Simulation summary

At the SevenNet-0+D3(BJ) (machine-learned potential) level, BeMn₃S₄ (Cm) (remark: doubtful) shows a bulk modulus B of 11 GPa. According to r²SCAN, ε1-Cu₃Ge (Pmmn) (biaxially strained by -1.5% in the (001) plane) has a density of states within about 0.2 eV of the Fermi energy of 0.269 states/eV per atom, an elastic strain energy of 3.260 meV per atom and a mean in-plane stress (negative in compression) of -2.811 GPa. According to HSE, CaS₅Sr₄ (I4/mmm) has a calculated band gap of 3.4 eV. According to HISS, GaSb (R3̄m) (remark: doubtful: it includes the strain energy of another functional's geometry) has an E − EZB of 97.97 meV per atom. At the PET-OMAD-S (machine-learned potential) level, Ag₄CaPd₂ (I4/mmm) shows a ΔHf of -0.2 eV per atom. At the r²SCAN level, MgScCuSn (F-43m) (remark: doubtful) shows a density of states within about 0.2 eV of the Fermi energy of 0.370 states/eV per atom and a mean Fermi velocity ⟨vF⟩ of 4.852 10⁵ m/s. At the AM05 level, Cd₂InLiSe₄ (I4̄2m) shows an electron effective mass m* of 0.14 m0. According to PET-OMat-S+D3(BJ) (machine-learned potential), Ca₂CdI₆ (P3̄1m) has a C44 of 5.73 GPa and a Poisson's ratio (Hill) of 0.278. At the LDA level, F₆LiMoNa₂ (Fm3̄m) shows a min. optical phonon freq. at Γ (imag. as negative) of -144.3 cm-1. According to r²SCAN, Cs₂SnTe₄Zn₂ (C2/m) has a hole conductivity effective mass (directional harmonic mean) of 0.778 m0. According to HSE, FLuS (P4/nmm) has a calculated band gap of 2.3 eV. According to GGA-PBEsol, Mg₄S₃Se₃Zn₂ (P3m1) (cell parameters taken from Cd₄Zn₂S₃Se₃) has a min. optical phonon freq. at Γ (imag. as negative) of 30.90 cm-1.